| formula | system | functional | remark | ΔE<sub>TS</sub> relative to the clean surface (gas-phase reference for both) [eV] |
|---|---|---|---|---|
| reaction Ru(cymene)(tmm)* → Ru(CH2C(CH)CH2)(cymene)* + H* on Ru(0001) precovered with 3.8 NH per nm² | 1.59 nm² cell, cymene: p-cymene, tmm: trimethylenemethane | optB88-vdW//rev-vdW-DF2 | the same calculation in rev-vdW-DF2 missed its lab check on clean surfaces' barriers; the clean surface's value is doubtful | 0.74 |
| reaction Al(CH3)3* → Al(CH3)2* + CH3* on Al/Ni-terminated NiAl(110) precovered with 3.0 Me-amd per nm² | 1.64 nm² cell, Me-amd: N,N'-dimethylacetamidinate | rev-vdW-DF2 | this method missed its lab check on clean surfaces' barriers; the saddle has no imaginary mode on a rigid slab; it binds differently on the clean surface; the clean surface's cell may differ in width | 1.45 |